First-principles data

Al3Ta ALD (thermal, substrate: Al-terminated Al3Ta(110), pulse 1: Ta(CH3O)5, pulse 2: AlH3(N(CH3)3)) (doses: 10 Pa for 2 s then 100 Pa for 10 s, with 5 s purges) was studied in a mean-field microkinetic model on r²SCAN+rVV10//rev-vdW-DF2 (worse than guessing on published processes) (remark: this model missed its lab check; the model has no sink for the precursor's carbon, so any that stays limits growth; some by-products' volatility is assumed; saturation is unsure, as dense layers rebuild the surface; the cycles deposit an excess of the co-reactant's metal, off the film's composition, with solid Al2O3 favoured; the co-reactant alone keeps depositing its own metal), where its net Al atom uptake per ALD cycle at 200 °C equals 47 atoms/nm² and its net Ta atom uptake per ALD cycle at 200 °C equals 0.44 atoms/nm². Within a mean-field microkinetic model on rev-vdW-DF2 (worse than guessing on published processes), Ti(C6H6)2/Al(CH3)2Cl/H2 thermal ALD of Al3Ti (dosed in that order) on Al-terminated Al3Ti(110) (doses: 10 Pa for 2 s then 100 Pa for 10 s then 100 Pa for 10 s, with 5 s purges) (remark: this model missed its lab check; the model has no sink for the precursor's carbon, so any that stays limits growth; the cycles deposit an excess of the co-reactant's metal, with solid C favoured; the co-reactant alone keeps depositing its own metal) is found to have a net Al atom uptake per ALD cycle at 400 °C of 44 atoms/nm² and a net Ti atom uptake per ALD cycle at 400 °C of 0.00 atoms/nm². Within a mean-field microkinetic model on r²SCAN+rVV10//rev-vdW-DF2 (worse than guessing on published processes), thermal ALD of RuAl on Al-terminated RuAl(100) from Ru(acac)2(CO)2, then AlH(CH3)2 (doses: 10 Pa for 2 s then 100 Pa for 10 s, with 5 s purges, acac: acetylacetonate) (remark: this model missed its lab check; the model has no sink for the precursor's carbon, so any that stays limits growth; some by-products' volatility is assumed; no growth of RuAl, with solid C favoured; that may be false, as this functional puts deposition too far uphill) is found to have a net Al atom uptake per ALD cycle at 200 °C of 0.00 atoms/nm² and a net Ru atom uptake per ALD cycle at 200 °C of 0.00 atoms/nm². thermal ALD of RhAl on Al/Rh-terminated RhAl(110) from Rh(C2H4)2Cp, then Al(C2H5)3 (doses: 10 Pa for 2 s then 100 Pa for 10 s, with 5 s purges) was studied in a mean-field microkinetic model on RPBE//rev-vdW-DF2 (worse than guessing on published processes) (remark: this model missed its lab check; the model has no sink for the precursor's carbon, so any that stays limits growth; no growth of RhAl; that may be false, as this functional puts deposition too far uphill), where its net Al atom uptake per ALD cycle at 100 °C equals 0.00 atoms/nm², its net Rh atom uptake per ALD cycle at 100 °C equals 0.00 atoms/nm², its net Al atom uptake per ALD cycle at 200 °C equals 0.00 atoms/nm² and its net Rh atom uptake per ALD cycle at 200 °C equals 0.00 atoms/nm². Within a mean-field microkinetic model on RPBE//rev-vdW-DF2 (worse than guessing on published processes), thermal ALD of CoAl on Al/Co-terminated CoAl(110) from Co(EtCp)2, then Al(CH3)3, then H2 (doses: 10 Pa for 2 s then 100 Pa for 10 s then 100 Pa for 10 s, with 5 s purges) (remark: this model missed its lab check; the model has no sink for the precursor's carbon, so any that stays limits growth; no growth of CoAl, with solid C favoured; that may be false, as this functional puts deposition too far uphill; not yet steady) is found to have a net Al atom uptake per ALD cycle at 200 °C of 0.00 atoms/nm², a net Co atom uptake per ALD cycle at 200 °C of 0.00 atoms/nm², a net Al atom uptake per ALD cycle at 300 °C of 0.81 atoms/nm² and a net Co atom uptake per ALD cycle at 300 °C of 0.00 atoms/nm². thermal ALD of CuAl2 on Al-terminated θ-CuAl2(001) from Cu(dmap)2, then Al(CH3)3 (doses: 10 Pa for 2 s then 100 Pa for 10 s, with 5 s purges, dmap: 1-dimethylamino-2-propoxide) was studied in a mean-field microkinetic model on rev-vdW-DF2 (worse than guessing on published processes) (remark: this model missed its lab check; the precursor already loosens a ligand as it lands; the model has no sink for the precursor's carbon, so any that stays limits growth; saturation is unsure, as dense layers rebuild the surface; growth, with solid Al2O3 favoured; the co-reactant alone keeps depositing its own metal), where its net Al atom uptake per ALD cycle at 400 °C equals 3.0 atoms/nm² and its net Cu atom uptake per ALD cycle at 400 °C equals 1.2 atoms/nm². thermal ALD of Al3Sc on Al/Sc-terminated Al3Sc(111) from Sc(Me-amd)Cp2, then AlCl3, then H2 (doses: 10 Pa for 2 s then 100 Pa for 10 s then 100 Pa for 10 s, with 5 s purges, Me-amd: N,N'-dimethylacetamidinate) was studied in a mean-field microkinetic model on optB88-vdW//rev-vdW-DF2 (worse than guessing on published processes) (remark: this model missed its lab check; the model has no sink for the precursor's carbon, so any that stays limits growth; saturation is unsure, as dense layers rebuild the surface; no growth of Al3Sc, with solid ScN favoured; that may be false, as this functional puts deposition too far uphill), where its net Al atom uptake per ALD cycle at 300 °C equals -0.17 atoms/nm² and its net Sc atom uptake per ALD cycle at 300 °C equals -0.055 atoms/nm². Within a mean-field microkinetic model on r²SCAN+rVV10//rev-vdW-DF2 (worse than guessing on published processes), thermal ALD of TiAl on Al-terminated γ-TiAl(110) from TiI4, then Al(N(CH3)2)3, then H2 (doses: 10 Pa for 2 s then 100 Pa for 10 s then 100 Pa for 10 s, with 5 s purges) (remark: this model missed its lab check; saturation is unsure, as dense layers rebuild the surface; the slab's lower magnetic state isn't used; no growth of TiAl, with solid TiC favoured; that may be false, as this functional puts deposition too far uphill; not yet steady) is found to have a net Al atom uptake per ALD cycle at 300 °C of -0.042 atoms/nm², a net Ti atom uptake per ALD cycle at 300 °C of -0.038 atoms/nm², a net Al atom uptake per ALD cycle at 400 °C of -0.052 atoms/nm² and a net Ti atom uptake per ALD cycle at 400 °C of -0.051 atoms/nm².